F at the Σ7 [-111] symmetric tilt boundary with a (321) boundary plane in bcc Mo, A = 0.93 nm² per solute | PBEsol (remark: the same calculation in r2SCAN missed its lab check) | E_seg at the most favorable segregation site, relative to a substitutional site in bulk Mo (negative if bound) -2.57 eV